First-principles data

tetragonal CaHfRh2 in P4/mmm, no. 123 by r2SCAN meta-GGA => formation enthalpy -0.78 eV/atom
TaSe2 in R-3m by r²SCAN+rVV10 => formation enthalpy -0.91 eV/atom
orthorhombic Ba2Au5Sb3 in Ibam, no. 72 by r²SCAN+rVV10 => formation enthalpy -0.62 eV/atom
monoclinic Sr2Pd(OH)8 in P2_1/c, no. 14 by r2SCAN meta-GGA => formation enthalpy -1.49 eV/atom
BaPbMgBr6 in P-31c by r²SCAN+rVV10 => formation enthalpy -1.70 eV/atom
tetragonal LaPdCuSn2 in P4/nmm, no. 129 by r2SCAN meta-GGA => formation enthalpy -0.67 eV/atom
Cs2In6Ge3Te14 in P-3m1 by r²SCAN+rVV10 => formation enthalpy -0.50 eV/atom
triclinic ScSe2 in P-1, no. 2 by r²SCAN+rVV10 => formation enthalpy -1.54 eV/atom
monoclinic Pt2B in P2_1/c, no. 14 by r2SCAN meta-GGA => formation enthalpy -0.26 eV/atom
NaCuNpBr6 in P-31c by r²SCAN+U+rVV10 => formation enthalpy -1.40 eV/atom
BaGa2TiO6 in C2/c by r2SCAN meta-GGA => formation enthalpy -2.62 eV/atom
tetragonal Co2Ni in I4_1/amd, no. 141 by r2SCAN meta-GGA => formation enthalpy -0.01 eV/atom
orthorhombic NaCeGa4S8 in Fddd, no. 70 by r2SCAN meta-GGA => formation enthalpy -1.22 eV/atom
rhombohedral YCo2RuGa4 in R-3m, no. 166 by r2SCAN meta-GGA => formation enthalpy -0.34 eV/atom
trigonal Nb3Mn5Co3Al in P3m1, no. 156 by r2SCAN meta-GGA => formation enthalpy -0.10 eV/atom
rhombohedral Ag6NiBr12 in R-3, no. 148 by r²SCAN+U+rVV10 => formation enthalpy -0.34 eV/atom